Calculated properties

the intermediate in the aqueous oxidation of the Si-Si bond of SiF-Si at a corner of a ten-atom cage cut from silicon and capped with H, as on a (111) face (a cluster model of silicon) by H2O2 with HCl, 3 further explicit waters, etchant at 1 mol/L, its parts already together, multistep oxidation; at this point: adduct / B3LYP-D4/C-PCM / Si-Si bond distance (bond to the leaving group): 2.374 Å / silicon–oxygen distance in the new bond: 1.926 Å / ∠(new bond, bond to LG): 84 degrees
transition state in the aqueous oxidation of the Si-Si bond of SiH2(SiH3)-SiH3 (a cluster model of silicon) by H2O2, no further explicit waters, etchant at 1 mol/L, one-step oxidation; at this point: 2 Si-O bonds form, Si-Si breaks and O-O breaks / B3LYP-D4/C-PCM / Si-Si bond distance (bond to the leaving group): 2.361 Å / abs(ν_imag): 119 1/cm / length of the partially formed Si-O bond: 2.859 Å / angle between the forming bond and the leaving-group bond: 48 degrees